Relaxed structures from a DFT study of O on N's site next to Si on B's site in BN (P63/mmc); at the measured lattice

They can include metastable forms, forms that only their symmetry keeps from distorting, and reference structures, such as a clean host or a free molecule. Many lattices were held, and may come from another functional. Learned potentials proposed many of the starting structures, and made any amorphous part.

A supercell with the defect (83 B, 83 N, 1 O and 1 Si atoms, charge -1, net moment 1 μB), relaxed in HSE06:
168
Lattice="-8.764 6.5056 -6.661 -8.764 6.5056 6.661 8.764 6.5056 -6.661" pbc="T T T"
N -1.398 13.655 -12.07
B 1.164 12.107 -11.484
O 0.043 11.342 -11.175
B 3.757 9.406 -8.364
B -5.009 15.913 -8.354
N -6.256 16.637 -8.383
B -6.255 9.408 -8.343
B -3.753 9.406 -8.287
B -1.252 9.406 -8.275
B 1.252 9.407 -8.299
N -5.004 10.13 -8.297
N -2.502 10.128 -8.278
N 0 10.128 -8.281
N 2.503 10.131 -8.323
B -5.006 11.577 -8.305
B -2.501 11.576 -8.309
B 0 11.576 -8.303
N -6.258 12.3 -8.31
N -3.754 12.298 -8.31
N -1.25 12.297 -8.301
B -6.261 13.747 -8.326
B -3.754 13.743 -8.333
B -1.248 13.74 -8.328
N -5.006 14.466 -8.335
N -2.501 14.464 -8.344
B 6.13 7.825 -5.151
B -8.916 7.792 -5.147
N -1.373 13.59 -5.068
N -3.868 4.912 -5.022
N -1.375 4.917 -5.027
N 1.116 4.918 -4.982
B -5.114 5.634 -4.992
B -2.622 5.64 -5.017
B -0.128 5.642 -5.003
N -7.66 7.043 -4.992
N -5.136 7.077 -4.988
N -2.629 7.085 -4.999
N -0.127 7.088 -4.995
N 2.374 7.089 -4.973
N 4.876 7.085 -5.031
B -6.403 7.783 -4.997
B -3.884 7.805 -4.99
B -1.377 7.811 -4.995
B 1.126 7.812 -4.994
B 3.633 7.809 -5.008
N -8.891 9.247 -5.034
N -6.392 9.234 -5.007
N -3.882 9.248 -4.991
N -1.377 9.254 -5
N 1.127 9.256 -5.017
N 3.631 9.26 -5.021
B -10.14 9.978 -5.03
B -7.642 9.965 -5.002
B -5.137 9.962 -4.996
B -2.629 9.976 -4.996
B -0.125 9.979 -5.017
B 2.38 9.978 -5.023
N -10.136 11.427 -4.992
N -7.634 11.416 -4.985
N -5.131 11.409 -4.998
N -2.626 11.417 -5.023
N -0.122 11.422 -5.047
B -8.884 12.145 -4.972
B -6.379 12.132 -4.989
B -3.876 12.134 -5.006
B -1.375 12.142 -5.022
B 1.127 12.145 -5.04
N -6.373 13.578 -4.988
N -3.873 13.581 -5.026
B -5.12 14.3 -5.004
B -2.622 14.307 -5.047
N -5.115 15.748 -5.002
N -6.353 4.901 -4.935
N 3.597 4.914 -4.858
B 2.363 5.642 -4.939
B 4.853 5.627 -4.893
N -8.88 13.593 -4.93
B -10.127 14.332 -4.873
B -7.621 14.298 -4.942
N -7.609 15.74 -4.887
B -6.358 16.466 -4.936
N 6.063 4.879 -4.838
N -10.118 15.782 -4.765
B -8.836 16.47 -4.727
N -1.225 12.323 -2.05
B -1.237 13.743 -1.951
B -0.002 11.597 -1.875
B -2.5 2.893 -1.762
B 0.007 2.903 -1.773
N 0.005 10.137 -1.773
B -15.021 11.579 -1.752
B -3.757 13.738 -1.753
N -2.499 14.469 -1.831
N -3.754 3.623 -1.709
N -1.248 3.625 -1.747
N 1.258 3.627 -1.698
B -6.257 5.072 -1.651
B -3.752 5.068 -1.674
B -1.25 5.068 -1.692
B 1.254 5.071 -1.669
N -5.004 5.793 -1.654
N -2.501 5.791 -1.667
N 0.002 5.793 -1.672
B -7.506 7.241 -1.65
B -2.499 7.242 -1.651
B -0.001 7.242 -1.673
N -8.76 7.96 -1.665
N -1.248 7.962 -1.669
N 1.253 7.964 -1.675
B -11.265 9.403 -1.683
B -8.756 9.406 -1.666
B -1.258 9.422 -1.676
B 1.245 9.416 -1.725
N -12.517 10.127 -1.684
N -10.012 10.127 -1.672
N -7.506 10.129 -1.652
B -12.517 11.573 -1.673
B -10.012 11.572 -1.655
B -7.503 11.576 -1.656
N -13.765 12.298 -1.692
N -6.259 12.301 -1.672
N -3.76 12.317 -1.663
B -13.768 13.744 -1.677
B -6.258 13.744 -1.68
N -15.015 14.47 -1.716
N -5.013 14.473 -1.728
N -7.509 5.793 -1.647
B -4.998 7.244 -1.641
N -6.254 7.962 -1.638
N -3.748 7.965 -1.635
B -6.243 9.414 -1.629
B -3.728 9.427 -1.602
N -5 10.135 -1.601
N -2.489 10.136 -1.577
B -4.985 11.591 -1.648
N -11.264 12.295 -1.647
N -8.762 12.296 -1.647
B -11.266 13.741 -1.627
B -8.762 13.742 -1.632
N -12.516 14.465 -1.627
N -10.015 14.464 -1.612
N -7.514 14.467 -1.645
B -2.429 11.649 -1.378
Si -1.616 12.014 0.589
N -2.635 2.765 1.63
N -6.383 4.918 1.631
N -7.636 7.085 1.618
B -8.888 7.807 1.607
N -11.385 9.25 1.608
N -8.888 9.254 1.615
B -12.631 9.971 1.634
B -10.137 9.976 1.617
B -3.882 3.482 1.651
N -3.878 4.929 1.67
B -5.134 5.642 1.662
B -2.622 5.65 1.691
N -5.135 7.084 1.696
N -2.618 7.097 1.748
B -6.387 7.808 1.672
N -6.392 9.252 1.705
B -7.64 9.977 1.664
B -3.884 7.803 1.771
B -5.143 9.973 1.791
N -3.897 9.235 1.861
B -2.652 9.973 1.89
N -7.493 5.8 4.814
B -7.503 7.242 4.84
N -8.748 7.974 4.78
